Simulation summary

Crystal	Space group	Theory	Remark	Computed energy gap [eV]
RuC2	Pmmn	TM	doubtful: it relaxed to a cell whose proportions differ from the given one's by over 8%	0.00